DFT (LDA) run on 1T-CoSe2, 2D form, 2L finished: mean density of states in a window of roughly ±0.2 eV centred on EF = 0.704 states/eV per atom
DFT (LDA) run on Zr2NiP2 [P63/mmc], (10-10) surface, 9.7 Å film finished: mean density of states in a window of roughly ±0.2 eV centred on EF = 0.419 states/eV per atom
DFT-r2SCAN run on Mn2Zn5(110) surface [#15], film thickness 8.6 Å (remark: not the ground state) finished: mean density of states in a window of roughly ±0.2 eV centred on EF = 0.479 states/eV per atom, highest spin moment of any atom = 4.111 μ_B
DFT (LDA) run on Hf4CoAg [#123] finished: mean density of states in a window of roughly ±0.2 eV centred on EF = 0.658 states/eV per atom, highest spin moment of any atom = 0.000 μ_B
WC run on MgSc2Pd3(10-10) surface [#164], film thickness 11.9 Å finished: mean density of states in a window of roughly ±0.2 eV centred on EF = 0.609 states/eV per atom
r2SCAN+SOC run on ScHfAu4(010) surface [#12], film thickness 8.8 Å finished: mean density of states in a window of roughly ±0.2 eV centred on EF = 0.453 states/eV per atom
TM run on MoP, (110) film, about 8 Å thick finished: mean density of states in a window of roughly ±0.2 eV centred on EF = 0.803 states/eV per atom
DFT (LDA) run on MgAgF4(001) surface [#14], film thickness 5.4 Å finished: mean density of states in a window of roughly ±0.2 eV centred on EF = 0.848 states/eV per atom
DFT-PBEsol run on YAgCu(110) surface [#107], film thickness 7.5 Å finished: mean density of states in a window of roughly ±0.2 eV centred on EF = 0.693 states/eV per atom
DFT-PBEsol run on Au3Sn2Sb(001) surface [#15], film thickness 9.5 Å (remark: doubtful) finished: mean density of states in a window of roughly ±0.2 eV centred on EF = 0.383 states/eV per atom
DFT-PBEsol run on Pd2AuSn4 [#12] finished: mean density of states in a window of roughly ±0.2 eV centred on EF = 0.360 states/eV per atom
DFT-PBEsol run on Zr3RuFe2 [P4/mmm], (101) surface, 6.0 Å film finished: mean density of states in a window of roughly ±0.2 eV centred on EF = 1.137 states/eV per atom, spin polarisation in the vicinity of the Fermi level = -19.06 %, highest spin moment of any atom = 1.659 μ_B